When interstitial H at the coherent twin boundary on (111) in Ir [Fm-3m] is calculated with r2SCAN, the Bader charge on H at the most stable fault site is -0.04 e, the d$_{NN}$(H), lowest-energy fault site is 1.947 Å, the Bader charge on H in the bulk-like region far from the fault is -0.02 e, the distance between H and its closest neighboring atom, far from the fault is 1.952 Å and the relaxation volume Ω$_{rel}$ in the bulk-like region distant from the fault is 2.6 Å^3.
When an O vacancy holding one H in amorphous In-Ga-Zn oxide (In:Ga:Zn = 1:1:2) (charge 0, with H bonded to Zn at 1.61 Å, Zn at 2.21 Å, In at 2.34 Å, and 2.34 Å from the nearest O) is calculated with r2SCAN (remark: a learned potential made the glass), the net Bader charge of H is -0.44 e.
We ran r2SCAN on an O vacancy occupied by a single H atom in amorphous In-Ga-Zn-O (In:Ga:Zn = 1:3:6) (charge state 0, H bonded to Ga (1.56 Å) and Zn (1.98 Å), closest O 2.17 Å away from H) (remark: a learned potential made the glass) and found that its net Bader charge of H is -0.43 e.
When cleavage through a sheet of interstitial H in the (10-10) plane of hexagonal AlN (aluminum nitride) [P6$_{3}$mc, hexagonal] (B4 structure, planar density of hydrogen atoms 6.47/nm², equivalent to 1 in each primitive cell of the plane, zero net cell charge, atomic layers 1.79 Å apart at the cut, each half ending in Al and N, relaxed post-cleavage surface carrying H) is calculated with r2SCAN, the H Bader charge is 0.40 e, the minimum H-N distance is 1.025 Å, the z(H) − z(topmost host atom) is 0.83 Å and the H site moment, m(H) is 0.00 μB.
We ran r2SCAN on interstitial H in amorphous In-Ga-Zn oxide (In:Ga:Zn = 5:1:6) (charge 0, with H bonded to Zn at 1.68 Å, Zn at 1.99 Å, and 2.35 Å from the nearest O) (remark: a learned potential made the glass) and found that its net Bader charge of H is -0.26 e.
When interstitial H at the coherent twin boundary on (112) in cubic Ta (tantalum) [Im$\bar{3}$m, cubic] (after a lateral shift from the ideal structure) is calculated with r2SCAN, the Bader charge on H at the most stable fault site is -0.74 e, the d$_{NN}$(H), lowest-energy fault site is 1.92 Å, the Bader charge on H in the bulk-like region far from the fault is -0.73 e, the distance between H and its closest neighboring atom, far from the fault is 1.896 Å and the relaxation volume Ω$_{rel}$ in the bulk-like region distant from the fault is 2.7 Å^3.
When H trapped at a vacancy of Al in cubic OsAl [Pm$\bar{3}$m, cubic] (H with 1 Os and 3 Al neighbors, one Os having left its site to become an antisite on the Al sublattice) is calculated with r2SCAN, the H Bader charge is -0.42 e and the volume of the H atom's Bader basin is 5.4 Å^3.
When H interstitial in amorphous InGaZnO$_{4}$ (cooling rate 3 K/ps) (q = 0, H–Zn = 1.81 and 1.88 Å, nearest O at 2.45 Å from H) is calculated with r2SCAN (remark: a learned potential made the glass), the net Bader charge of H is -0.18 e.
We ran r2SCAN on a V_O filled by one H in amorphous Ga-Zn-O, Ga:Zn = 1:1 (charge state 0, H bonded to Ga (1.63 Å) and Zn (1.86 Å), closest O 2.52 Å away from H) (remark: a learned potential made the glass) and found that its net Bader charge of H is -0.45 e.
We ran r2SCAN on an added hydrogen atom in amorphous Pd$_{78}$Cu$_{6}$Si$_{16}$ (single-cell value, topmost saddle of the optimal percolation path, neighbors Pd (1.66 Å), Pd (1.72 Å), Pd (1.74 Å)) (remark: a learned potential made the glass) and found that its q$_{Bader}$(H) is -0.07 e, its approximate partial molar volume of hydrogen (per atom) is 4.6 Å^3 and its maximum host-atom displacement d$_{max}$ (found for palladium) is 0.20 Å.
When a V_O filled by one H in amorphous Ga-Zn-O, Ga:Zn = 2:1 (charge state 0, H bonded to Ga (1.63 Å) and Zn (1.66 Å), closest O 2.55 Å away from H) is calculated with r2SCAN (remark: a learned potential made the glass), the net Bader charge of H is -0.46 e.
When a V_O filled by one H in amorphous Ga-Zn-O, Ga:Zn = 5:1 (q = 0, H–Ga = 1.59 and 1.90 Å, nearest O at 2.58 Å from H) is calculated with r2SCAN (remark: a learned potential made the glass), the net Bader charge of H is -0.45 e.
When $\mathrm{H_{i}}$ diffusion in cubic HfN (hafnium nitride) [Fm$\bar{3}$m, cubic] (H surrounded by 2 Hf and 2 N at the rate-determining saddle point for three-dimensional diffusion) is calculated with r2SCAN, the H Bader charge is -0.48 e and the volume of the H atom's Bader basin is 3.6 Å^3.
We ran r2SCAN on an O vacancy holding one H in amorphous In-Ga-Zn oxide (In:Ga:Zn = 1:3:2) (charge 0, with H bonded to Ga at 1.63 Å, In at 2.25 Å, and 2.75 Å from the nearest O) (remark: a learned potential made the glass) and found that its net Bader charge of H is -0.46 e.
When interstitial H at the coherent twin boundary on (111) in cubic CdTe (cadmium telluride) [F$\bar{4}$3m, cubic] (rotation twin, q = +1) is calculated with r2SCAN, the Bader charge on H at the most stable fault site is -0.24 e, the d$_{NN}$(H), lowest-energy fault site is 1.675 Å, the Bader charge on H in the bulk-like region far from the fault is -0.24 e and the distance between H and its closest neighboring atom, far from the fault is 1.674 Å.
We ran r2SCAN on an O vacancy occupied by a single H atom in amorphous In-Ga-Zn-O (In:Ga:Zn = 2:3:1) (charge state 0, H bonded to Ga (1.82 Å) and In (1.87 Å), closest O 2.50 Å away from H) (remark: a learned potential made the glass) and found that its net Bader charge of H is -0.45 e.
We ran r2SCAN on H interstitial in amorphous In-Zn-O (In:Zn = 1:1) (0 charge state, H coordinated to one Zn (1.70 Å) and two In (2.07, 2.43 Å), nearest O 2.40 Å from H) (remark: a learned potential made the glass) and found that its net Bader charge of H is -0.26 e.
We ran r2SCAN on H interstitial in amorphous In-Ga-O (In:Ga = 1:1) (In-bound H in charge state 0, bond length 1.95 Å, min. H···O separation 2.05 Å) (remark: a learned potential made the glass) and found that its net Bader charge of H is -0.10 e.
When H interstitial in amorphous In-Zn-O (In:Zn = 1:2) (charge state 0, H bonded to Zn (1.68 Å) and In (2.39 Å), closest O 2.44 Å away from H) is calculated with r2SCAN (remark: a learned potential made the glass), the net Bader charge of H is -0.22 e.
We ran r2SCAN on H migration by the interstitial mechanism in V [Im-3m] (at the highest saddle for diffusion in three dimensions, H next to 5 V) (remark: run without spin, though r2SCAN would give the crystal moments) and found that its H Bader charge is -0.71 e and its volume of the H atom's Bader basin is 4.4 Å^3.
When a V_O filled by one H in amorphous In-Zn-O, In:Zn = 1:5 (0 charge state, H coordinated by three Zn (1.69, 1.74, 1.75 Å) and 2.36 Å from the closest O) is calculated with r2SCAN (remark: a learned potential made the glass), the net Bader charge of H is -0.46 e.
When a V_O filled by one H in amorphous In-Ga-O, In:Ga = 1:5 (q = 0, H–Ga = 1.66 and 1.71 Å, nearest O at 2.46 Å from H) is calculated with r2SCAN (remark: a learned potential made the glass), the net Bader charge of H is -0.47 e.
We ran r2SCAN on H trapped at a vacancy of W in W2C [P-31m] (H next to 3 W and 1 C) and found that its H Bader charge is -0.37 e and its volume of the H atom's Bader basin is 5.0 Å^3.
We ran r2SCAN on H at an interstitial site ($\mathrm{H_{i}}$) in cubic Ni$_{3}$Si (trinickel silicide) [Pm$\bar{3}$m, cubic] (energetically preferred site, H with 6 neighboring Ni) and found that its H Bader charge is -0.21 e and its volume of the H atom's Bader basin is 2.4 Å^3.